First-principles data

Ge(110) with a single hydrogen atom chemisorbed on each first-layer germanium atom, etch step (*Ge)(*GeH)2Ge• + Cl2(g) → (*Ge)(*GeH)2GeCl + Cl(g) (the dangling bond taking Cl from Cl2), periodic slab with a lateral area of 1.36 nm² / HSE06-D3(BJ)//r2SCAN+rVV10 with a ωB97M-V cluster correction (remark: r2SCAN+rVV10 missed its lab check on barriers; no saddle was found; other bonds change too; semilocal DFT tends to lower or remove radicals' barriers; the barrier from the intact adsorbed state is unknown) / overall barrier height (greatest energy of any state above any preceding one, desorption steps included) 1.47 eV
Si(100)-2×1 slab with the dangling bond of every dimer atom saturated by one H, reaction Si-H* + La(iPrCp)3 → Si-La(iPrCp)2* + iPrCpH (ligand exchange on a hydrogen-ended surface), periodic cell with a 1.18 nm² cross section / HSE06-D3(BJ)//r2SCAN+rVV10 (remark: not checked against measurements) / overall kinetic barrier (largest E$_{later}$ − E$_{earlier}$ over all pairs of states, counting desorption) 1.54 eV
outward carbon transport at the (10$\bar{1}$1)-oriented ruthenium surface, absorbed C (up to 2.15 Å deep) to adsorbed, each in its lowest-energy site, 1.5 atoms/nm² / r2SCAN+rVV10 on rescaled rev-vdW-DF2 geometries (remark: the same calculation in rev-vdW-DF2 missed its lab check) / overall activation barrier E$_{a}$ (not ZPE-corrected) 0.00 eV
inward migration of F at the NiAl(100) surface with Al termination, 1.5 × 10¹⁴ F atoms/cm², from the preferred adsorption site to the preferred site up to 2.15 Å below the surface / BEEF-vdW on rescaled rev-vdW-DF2 geometries (remark: not checked against measurements) / overall activation barrier E$_{a}$ (not ZPE-corrected) 4.66 eV